DFT (r2SCAN) run on BaCrNiAs2 in #119 finished: calculated whole band gap of the insulating spin = 0.52 eV
hybrid DFT (HSE06) run on NaCa2VF8 in #65 finished: sizes of the largest moments within atomic spheres (V) = 1.54 μB
DFT (r2SCAN) run on Nb6VPd in #139 finished: net moment = 0.0 μB/atom
r2SCAN+rVV10 run on YTe2S in #63 finished: mean Bader charge (Y) = 1.97 e, mean Bader charge (Te) = -0.28 e, mean Bader charge (S) = -1.41 e